Crystal, Space group, Case, measured, Theory, Result
SeO2, Pmc21, +0.75% (100) biaxial strain, unstrained SeO2 (P42/mbc): refractive index 1.76 (at 589 nm), HSE06+BSE, binding energy of the lowest direct exciton 1.312 eV; energy of the lowest bright exciton 4.216 eV; onset of strong absorption (10 per μm) 4.045 eV; reflectance at 589 nm 12.82 %; refractive index at 589 nm 2.115
C3H6N8, P-1, at 2 GPa, -, HSE06+D3(BJ), calculated smallest direct gap 5.283 eV
RbCl3, R-3m, -, -, DD-r2SCANH, calculated band gap 6.17 eV
NiPtZn10, Imm2, -, -, PBEsol, volume 13.4 Å³/atom